Computed values

Al7P6As (R3m), neutral Al vacancy (site 6 of 7), 56-atom cell
functional: r2SCAN+rVV10
remark: doubtful: the moment doesn't fit the electron count, so bands are partly filled on this k-mesh
net spin moment of the cell: 1.222 μB
largest spin moment on one atom: 0.387 μB

chromium titanium hafnium nitride (Cr₂TiHf₂N₅) (Imm2)
functional: DFT-r2SCAN
net moment: 0.49 μB/atom

scandium indium gallium nitride (Sc₂In₃Ga₃N₈) (Cm), neutral N vacancy (V_N) (site 8 of 8), 32-atom cell
functional: DFT-r2SCAN
mean outward shift of the defect site's first shell of neighbours: -0.056 Å
largest shift of a host atom: 0.232 Å

Sr-Au-Cu compound Sr₂AuCu (P2₁/m)
functional: DFT-PBEsol
volume: 27.7 Å³/atom